Within optB88-vdW, AlMeCl2 adsorbed on bare C54-TiSi2(001) (coverage 0.64 per nm², intact) (remark: the thin slab distorts; the surface is metastable, as it has a lower form; at best metastable, as a reacted form is lower in r2SCAN+rVV10) is found to have a shortest bond from adsorbate Cl to surface Ti of 2.55 Å.
atomic Cl adsorbed on bare Ti(0001) (coverage 0.84 per nm²) was studied in vdW-DF2, where its shortest bond from adsorbate Cl to surface Ti equals 2.57 Å.
atomic Cl adsorbed on bare TiN(100) (coverage 0.86 per nm²) was studied in RPBE, where its shortest bond from adsorbate Cl to surface Ti equals 2.39 Å.
WOCl₄ on bare TiO₂ anatase (101) (coverage 0.86 per nm², intact) was studied in r²SCAN+rVV10 (remark: partly dissociated, with a bond stretched by over 18%; at best metastable, as a reacted form is lower in r2SCAN+rVV10), where its shortest bond from adsorbate Cl to surface Ti equals 2.42 Å, its shortest bond from adsorbate W to surface O equals 1.91 Å, its maximum adsorption-induced W–Cl bond length change equals 0.504 Å and its maximum adsorption-induced W–O bond length change equals 0.009 Å.
Within rev-vdW-DF2, SiCl₂ on the mixed silicon/titanium-terminated Ti₅Si₃ (0001) surface (remark: the program warned about an electronic state; some starts fell apart, so it may be short-lived) is found to have a shortest Cl–Ti bond length between adsorbate and surface of 2.50 Å, a shortest Si–Ti bond length between adsorbate and surface of 2.42 Å and a d(Cl–Si) in the adsorbate of 2.23 Å.
Within rev-vdW-DF2, SiCl₂SiCl₃(ads) on TiSi(210) (Si-term., b < c < a) is found to have a shortest Cl–Ti bond length between adsorbate and surface of 2.61 Å, a shortest Si–Ti bond length between adsorbate and surface of 2.44 Å, a longest chlorine-silicon bond length in the adsorbate of 2.25 Å and an intra-adsorbate Si–Si bond length of 2.40 Å.